r2SCAN meta-GGA run on Al₂FeHg₂Mn₃ (Fmmm, No. 69), in the Mn₃FeZn₂Al₂ lattice finished: net moment = 1.40 μB per atom